{"formula": "Cd4PbSn3S8 (cadmium lead tin sulfide)", "sg": "Pmm2", "xc": "DFT (r2SCAN)", "volume [Å³/atom]": 22.8}
{"formula": "AlAs4BiIn4", "sg": "Cm", "xc": "DFT (r2SCAN)", "volume [Å³/atom]": 29.2}